{"formula": "INO6Rb2", "sg": "No. 7", "case": "wavelength: 800", "xc": "at 800 nm, r²SCAN carried to HSE06's gap by Miller's rule", "largest phase-matched effective d at 800 nm [pm/V]": 5.07, "phase-matched d²/n³ at 800 nm [pm²/V²]": 5.11, "powder-averaged d at 800 nm [pm/V]": 4.50, "largest d for like polarisations at 800 nm [pm/V]": 8.73}